With GW (G0W0 from r2SCAN), we obtain for SnSi5N8 (space group Pm) (+4.5% shear strain between [010] and [001]) a calculated direct gap Eg,dir of 5.257 eV and a median optical transition energy of 11.59 eV. Calculations on O9Sr3Ti2Zr (space group Cmmm, no. 65) (pressure: 6 GPa) with hybrid DFT (HSE06) yield a calculated direct gap Eg,dir of 4.049 eV. With HSEsol, we obtain for Mg2ZnHgSSe3 (space group Pm) (at 2 GPa) a calculated direct gap Eg,dir of 1.831 eV. Calculations on trigonal Bi2Ge2Te5 with PBE0@PBE yield a calculated direct gap Eg,dir of 1.593 eV.